| formula | case | method | remark | result |
|---|---|---|---|---|
| shorted MIM capacitor with a wurtzite AlN(0001) dielectric and Pt(111) electrodes | 8 cation planes thick, fcc Pt strained to fit the film, abrupt single-domain model, with 1 N removed and 1 O added for each outermost cation at its top interface, polarized away from the top interface, at the interface that the polarization points away from | r2SCAN+rVV10 | not checked against measurements; an electrode reconstructed | distance from the film's outermost cations to the electrode's first plane 3.07 Å; buckling of the electrode's first plane 0.27 Å; Bader charge of the nearer half of the electrode -2.35 e/nm²; mean Bader charge of the film's outermost O -1.69 e; greatest height of the film's O beyond its outermost cations 0.27 Å |
| T-phase (P4mm) KNbO3 (001) layer between two grounded V (001) contacts | 16 cation planes thick, ending in NbO2 below and KO above, bcc V strained to fit the film, abrupt single-domain model, polarized away from the top interface, reached by spontaneous reversal from the opposite polarity, at the interface that the polarization points away from | r2SCAN+rVV10 | not checked against measurements; the electrode is strained by up to 5.8% | distance from the film's outermost cations to the electrode's first plane 2.48 Å; buckling of the electrode's first plane 0.55 Å; Bader charge of the nearer half of the electrode 3.13 e/nm²; mean Bader charge of the film's outermost O -1.20 e; greatest height of the film's O beyond its outermost cations 0.46 Å |
| short-circuited W(110)/ZrO2(001)/W(110) capacitor with a polar Pca2_1 film | 8 cation planes thick, bcc W strained to fit the film, abrupt single-domain model, polarization counted from cubic fluorite, with 1/2 O removed and 1/2 F added for each outermost cation at its top interface, polarized away from the top interface, at the interface that the polarization points toward | r2SCAN+rVV10 | not checked against measurements | distance from the film's outermost cations to the electrode's first plane 2.55 Å; buckling of the electrode's first plane 0.34 Å; Bader charge of the nearer half of the electrode 0.01 e/nm²; mean Bader charge of the film's outermost O -1.26 e; greatest height of the film's O beyond its outermost cations 0.92 Å |
| ferroelectric orthorhombic (Pca2_1) Hf0.5Zr0.5O2(111) sandwiched between short-circuited Rh(111) electrodes | 6 cation planes thick, ordered alloy, fcc Rh strained to fit the film, abrupt single-domain model, polarization counted from cubic fluorite, with 1 O removed for each outermost cation at its top interface, polarized away from the top interface, at the interface that the polarization points toward | r2SCAN+rVV10 | not checked against measurements | distance from the film's outermost cations to the electrode's first plane 2.71 Å; buckling of the electrode's first plane 0.17 Å; Bader charge of the nearer half of the electrode -1.20 e/nm²; mean Bader charge of the film's outermost O -1.25 e; greatest height of the film's O beyond its outermost cations 0.76 Å |
| shorted MIM capacitor with a wurtzite Al0.67Sc0.33N(0001) dielectric and Pt(111) electrodes | 8 cation planes thick, ordered alloy with zigzag chains of the rarer cation, fcc Pt strained to fit the film, abrupt single-domain model, with Ru in place of the metal of the electrode's first plane at its top interface, polarized away from the top interface, at the interface that the polarization points toward | r2SCAN+rVV10 | not checked against measurements; an electrode reconstructed | distance from the film's outermost cations to the electrode's first plane 2.41 Å; buckling of the electrode's first plane 0.09 Å; Bader charge of the nearer half of the electrode -5.60 e/nm²; mean Bader charge of the film's outermost N -2.18 e; greatest height of the film's N beyond its outermost cations -0.47 Å |
| short-circuited Ru(0001)/HfO2(111)/Ru(0001) capacitor with a polar Pca2_1 film | 6 cation planes thick, hcp Ru strained to fit the film, abrupt single-domain model, polarization counted from cubic fluorite, with 1/2 O removed and 1/2 F added for each outermost cation at its top interface, polarized toward the top interface, at the interface that the polarization points toward | r2SCAN+rVV10 | not checked against measurements | distance from the film's outermost cations to the electrode's first plane 2.69 Å; buckling of the electrode's first plane 0.12 Å; Bader charge of the nearer half of the electrode -2.42 e/nm²; mean Bader charge of the film's outermost F -0.81 e; mean Bader charge of the film's outermost O -1.25 e; greatest height of the film's F beyond its outermost cations 0.21 Å |
| a shorted capacitor of polar (Pca21) Hf0.5Zr0.5O2 (001) between N-ended TiN(111) electrodes | 8 cation planes thick, ordered alloy, rock-salt TiN strained to fit the film, abrupt single-domain model, polarization counted from cubic fluorite, with 1 O removed for each outermost cation at its top interface, polarized away from the top interface, at the interface that the polarization points toward | r2SCAN+rVV10 | not checked against measurements; the film reconstructed here | distance from the film's outermost cations to the electrode's first plane 2.10 Å; buckling of the electrode's first plane 0.14 Å; Bader charge of the nearer half of the electrode -3.62 e/nm²; mean Bader charge of the film's outermost O -1.26 e; greatest height of the film's O beyond its outermost cations 0.48 Å |
| (0001)-oriented wurtzite Al0.67Sc0.33N between short-circuited titanium-terminated TiN(111) electrodes | 8 cation planes thick, ordered alloy with zigzag chains of the rarer cation, rock-salt TiN strained to fit the film, abrupt single-domain model, with Ru in place of the metal of the electrode's first plane at its top interface, polarized away from the top interface, at the interface that the polarization points away from | r2SCAN+rVV10 | not checked against measurements; the electrode is strained by up to 5.6%; an electrode reconstructed | distance from the film's outermost cations to the electrode's first plane 2.62 Å; buckling of the electrode's first plane 0.33 Å; Bader charge of the nearer half of the electrode 1.97 e/nm²; mean Bader charge of the film's outermost N -1.93 e; greatest height of the film's N beyond its outermost cations 0.53 Å |
| wurtzite Al0.67Sc0.33N (0001) film on a W(110) bottom contact and under an Al(111) top contact, electrodes shorted | 8 cation planes thick, ordered alloy with zigzag chains of the rarer cation, bcc W and fcc Al strained to fit the film, abrupt single-domain model, polarized toward the top interface, at the interface that the polarization points away from | r2SCAN+rVV10 | not checked against measurements | distance from the film's outermost cations to the electrode's first plane 2.57 Å; buckling of the electrode's first plane 0.27 Å; Bader charge of the nearer half of the electrode 3.20 e/nm²; mean Bader charge of the film's outermost N -2.01 e; greatest height of the film's N beyond its outermost cations 0.90 Å |
| shorted capacitor of monoclinic (P21/c) Hf0.5Zr0.5O2 (001) between Ni(001) electrodes | 8 cation planes thick, ordered alloy, clamped to the polar phase's lattice, twofold axis a along the polar phase's long axis, fcc Ni strained to fit the film, abrupt single-domain model, at the narrower of its two interfaces | r2SCAN+rVV10 | not checked against measurements | distance from the film's outermost cations to the electrode's first plane 2.58 Å; buckling of the electrode's first plane 0.38 Å; Bader charge of the nearer half of the electrode 0.60 e/nm²; mean magnetic moment in the electrode's first plane 0.70 μB; mean Bader charge of the film's outermost O -1.25 e; greatest height of the film's O beyond its outermost cations 1.12 Å |
| wurtzite Zn0.67Mg0.33O(0001) capacitor with Mo-terminated MoN(0001) electrodes under short-circuit boundary conditions | 8 cation planes thick, ordered alloy with zigzag chains of the rarer cation, NiAs-type MoN strained to fit the film, single domain, at the interface that the polarization points toward | r2SCAN+rVV10 | not checked against measurements; an interface reacted; the film reconstructed here | distance from the film's outermost cations to the electrode's first plane 2.36 Å; buckling of the electrode's first plane 0.09 Å; Bader charge of the nearer half of the electrode 1.87 e/nm²; mean Bader charge of the film's outermost O -1.37 e; greatest height of the film's O beyond its outermost cations 0.76 Å |